[r²SCAN] tetragonal Al1 Cu2 In1 S4 (I-4): single-crystal elastic constant C11 = 105 GPa, single-crystal elastic constant C12 = 65.5 GPa, single-crystal elastic constant C13 = 68.2 GPa, single-crystal elastic constant C33 = 107 GPa, single-crystal elastic constant C44 = 44.3 GPa, single-crystal elastic constant C66 = 43.1 GPa
[r²SCAN] monoclinic Ca2 Rh1 Zn1 (P21/m): single-crystal elastic constant C46 = 2.0 GPa
[r²SCAN] tetragonal La4 Ru1 (I41/amd): single-crystal elastic constant C11 = 60.9 GPa, single-crystal elastic constant C12 = 25.9 GPa, single-crystal elastic constant C13 = 20.4 GPa, single-crystal elastic constant C33 = 37.7 GPa, single-crystal elastic constant C44 = 16.2 GPa, single-crystal elastic constant C66 = 16.1 GPa
[r2SCAN+U] monoclinic Ni1 O3 Tm1 (P21/c): single-crystal elastic constant C11 = 298 GPa, single-crystal elastic constant C12 = 161 GPa, single-crystal elastic constant C13 = 129 GPa, single-crystal elastic constant C22 = 319 GPa, single-crystal elastic constant C23 = 151 GPa, single-crystal elastic constant C33 = 328 GPa
[r²SCAN] orthorhombic Ba1 Ge5 (Imma) (remark: elastically unstable): single-crystal elastic constant C11 = 131 GPa, single-crystal elastic constant C12 = 2.7 GPa, single-crystal elastic constant C13 = 30.1 GPa, single-crystal elastic constant C22 = 99.4 GPa, single-crystal elastic constant C23 = 10.8 GPa, single-crystal elastic constant C33 = 82.1 GPa
[r2SCAN+rVV10] V2O5 (Cmcm) (remark: elastically unstable): single-crystal elastic constant C44 = 15.2 GPa, single-crystal elastic constant C55 = 42.7 GPa, single-crystal elastic constant C66 = -9.0 GPa
[r²SCAN] tetragonal In3 Pt1 Sc4 (P4/mmm): single-crystal elastic constant C11 = 112 GPa, single-crystal elastic constant C12 = 65.0 GPa, single-crystal elastic constant C13 = 65.3 GPa, single-crystal elastic constant C33 = 105 GPa, single-crystal elastic constant C44 = 57.3 GPa, single-crystal elastic constant C66 = 49.5 GPa
[r²SCAN] hexagonal Ir5 Th1 (P6/mmm): single-crystal elastic constant C11 = 381 GPa, single-crystal elastic constant C12 = 222 GPa, single-crystal elastic constant C13 = 169 GPa, single-crystal elastic constant C33 = 510 GPa, single-crystal elastic constant C44 = 111 GPa
[r²SCAN] orthorhombic Ca4 Cu1 Ga3 (Pmm2): single-crystal elastic constant C44 = 27.3 GPa, single-crystal elastic constant C55 = 25.8 GPa, single-crystal elastic constant C66 = 34.6 GPa
[r²SCAN] YAgAu2Al2 (P-3m1): single-crystal elastic constant C11 = 198 GPa, single-crystal elastic constant C12 = 87.3 GPa, single-crystal elastic constant C13 = 75.6 GPa, single-crystal elastic constant C33 = 103 GPa, single-crystal elastic constant C44 = 43.2 GPa, single-crystal elastic constant C14 = -2.1 GPa
[r²SCAN] orthorhombic Hf1 Nb2 Sb1 (Cmcm): single-crystal elastic constant C11 = 188 GPa, single-crystal elastic constant C12 = 137 GPa, single-crystal elastic constant C13 = 135 GPa, single-crystal elastic constant C22 = 241 GPa, single-crystal elastic constant C23 = 102 GPa, single-crystal elastic constant C33 = 201 GPa
[r2SCAN+rVV10] monoclinic Ag2 Ge1 Hg1 S2 Se2 (C2): single-crystal elastic constant C11 = 49.4 GPa, single-crystal elastic constant C12 = 31.5 GPa, single-crystal elastic constant C13 = 30.2 GPa, single-crystal elastic constant C22 = 52.0 GPa, single-crystal elastic constant C23 = 39.8 GPa, single-crystal elastic constant C33 = 70.7 GPa
[r2SCAN+rVV10] triclinic C18H20N2NiO4 (P-1): single-crystal elastic constant C24 = 1.5 GPa, single-crystal elastic constant C25 = 0.0 GPa, single-crystal elastic constant C26 = -1.3 GPa, single-crystal elastic constant C34 = -2.4 GPa, single-crystal elastic constant C35 = 3.8 GPa, single-crystal elastic constant C36 = 2.2 GPa
[r2SCAN+rVV10] BaP3 (C2/m): single-crystal elastic constant C46 = -2.1 GPa
[r²SCAN] orthorhombic C1 Cl14 Zr6 (Cmce): single-crystal elastic constant C11 = 55.0 GPa, single-crystal elastic constant C12 = 8.1 GPa, single-crystal elastic constant C13 = 17.9 GPa, single-crystal elastic constant C22 = 36.5 GPa, single-crystal elastic constant C23 = 17.5 GPa, single-crystal elastic constant C33 = 43.0 GPa
[r²SCAN] orthorhombic Ga1 Sm1 (Cmcm): single-crystal elastic constant C44 = 34.0 GPa, single-crystal elastic constant C55 = 63.5 GPa, single-crystal elastic constant C66 = 34.9 GPa